ωB97M-V//ωB97X-D3(BJ) predicts that the gas-phase dissociation Si(nPr)(OMe)2⁺ → Si(OMe)2 + nPr⁺ (rearranged) (remark: not checked against measurements) has a dissociation energy at 0 K of 2.87 eV.

rev-vdW-DF2//r2SCAN+rVV10 gives atomic S adsorbed on Si(100)-(2×1), with one Cl on each dimer atom (coverage 0.85 per nm²) (remark: not checked against measurements; a bond of the surface opens) an adsorption energy (negative if bound) of -4.11 eV.

r²SCAN gives an O atom (bonded to 1 Ga and 2 Zn; to 1 Ga and 3 Zn without the defect; 3.53 Å from the defect) at interstitial H (charge +1; as a hydroxyl; nearest metals Zn at 2.3 Å, Zn at 2.6 Å, Zn at 2.6 Å, In at 2.7 Å and In at 2.8 Å) in amorphous In-Ga-Zn oxide (In:Ga:Zn = 1:1:2) (remark: not checked against measurements; a learned potential made the glass; without the cell's charged background, about 0.2 eV higher per unit of positive charge; with the core hole its sign may differ) an initial-state O 1s binding-energy shift (relative to its element's mean in the defect-free film) of -0.66 eV and an initial-state O 1s binding-energy shift (relative to the same atom without the defect) of -0.32 eV.

r2SCAN+rVV10 predicts that the reaction Si-O + H2O → Si-OH + H-O of one molecule with one Si-O bond in non-crystalline Y2Si2O7 (one reaction site chosen for a low transition state: 1.57 Å bond, attacked Si 4-fold coordinated by O, leaving O linked to 1 Si and 1 Y at 139° from the bond) (remark: this method missed its lab check on reaction energies; a learned potential made the glass; other bonds change too; the search is unsure in glasses with a metal; the attacked bond doesn't fully break; includes a lasting rearrangement of the glass) has a reaction energy (from the free gas and the empty glass, negative if favourable) of -0.41 eV.